First-principles data

Compound  Symmetry  Case  Functional  Remark  Result
trigonal Zr3S3Se2Te  P3m1, no. 156  (0001)-plane biaxial strain: -1.6%  HSE06+D3(BJ)  -  volume 22.6 A^3/atom
tetragonal YHf2N3  I4/mmm, no. 139  -  DFT (PBEsol)  without LO-TO splitting  ω_max(Γ) 522 cm-1